First-principles data

We ran SevenNet-0 (machine-learned potential) on hexagonal Hf₄ZnAlC₂ (P-6m2, hexagonal) and found that its formation enthalpy is -0.7 eV per atom.
When monoclinic NaLiCdI₄ (P2/m, monoclinic) is calculated with MACE-MPA-0 (machine-learned potential), the formation enthalpy is -1.1 eV per atom.
We ran SCAN+rVV10 on K2YO6Br (Fm-3m) and found that its formation enthalpy is -1.5 eV per atom.
We ran r2SCAN on monoclinic MgCd₂SeTe₂ (Cm, monoclinic) and found that its formation enthalpy is -0.8 eV per atom.
When Ti3Pt3Ge2C (I-4m2) is calculated with rev-vdW-DF2 (remark: doubtful: it includes the strain energy of another functional's geometry), the formation enthalpy is -0.4 eV per atom.
We ran r2SCAN on tetragonal SrAl₂S₄ (I422, tetragonal) and found that its formation enthalpy is -1.7 eV per atom.
When rhombohedral Rb₂InBiI₆ (R3, rhombohedral) is calculated with HSE06, the formation enthalpy is -1.1 eV per atom.
When CoRu3Ni4 (P4/mmm) is calculated with r2SCAN (remark: doubtful: the cell isn't fully relaxed), the formation enthalpy is 0.2 eV per atom.
We ran HSE06 on monoclinic MgTa₂O₆ (C2/m, monoclinic) and found that its formation enthalpy is -2.9 eV per atom.
We ran SevenNet-0 (machine-learned potential) on Ga4AlP2Sb3 (R3m) and found that its formation enthalpy is -0.2 eV per atom.
When orthorhombic La₃Al₂ (Immm, orthorhombic) is calculated with LAK (remark: doubtful: it includes the strain energy of another functional's geometry), the formation enthalpy is -0.4 eV per atom.
We ran optPBE-vdW on cubic Rb₂NaCdF₆ (Fm-3m, cubic) and found that its formation enthalpy is -2.5 eV per atom.
When Na3Li3TePo2 (Imm2) is calculated with r2SCAN+D3(BJ)-ATM (remark: doubtful: it includes the strain energy of another functional's geometry), the formation enthalpy is -1.0 eV per atom.
When tetragonal CuPt₂Zn (I-4m2, tetragonal) is calculated with rev-vdW-DF2, the formation enthalpy is -0.2 eV per atom.
When triclinic Mg₄Cd₂Te₅Se (P1, triclinic) is calculated with LDA, the formation enthalpy is -0.7 eV per atom.
We ran LDA on monoclinic Pb₃CdS₄ (C2/m, monoclinic) and found that its formation enthalpy is -0.6 eV per atom.
When TiCoBi (F-43m) is calculated with HSE06, the formation enthalpy is -0.2 eV per atom.
We ran r2SCAN on monoclinic CsRb₅C₂O₆F₂ (Pm, monoclinic) and found that its formation enthalpy is -2.1 eV per atom.
When tetragonal BaAuAl₆ (P4/mmm, tetragonal) is calculated with PBEsol, the formation enthalpy is -0.3 eV per atom.
When monoclinic PbNbP₂O₈ (C2/m, monoclinic) is calculated with HSE06, the formation enthalpy is -2.2 eV per atom.
Measurements on MgCN2 (R-3m) find a formation enthalpy of -61 kcal/mol (298 K). When MgCN2 (R-3m) is calculated with r2SCAN, the formation enthalpy is -0.8 eV per atom.
When AuCuHgSnS4 (I-4) is calculated with r2SCAN+SOC, the formation enthalpy is -0.3 eV per atom.
When CaSi2 (R-3m) is measured, the formation enthalpy is -151.04 kJ/mol. When cubic CaSi₂ (P4₃32, cubic) is calculated with PBEsol, the formation enthalpy is -0.4 eV per atom.
We ran PBEsol on orthorhombic Ta₃ZrC₄ (Pmmm, orthorhombic) and found that its formation enthalpy is -0.8 eV per atom.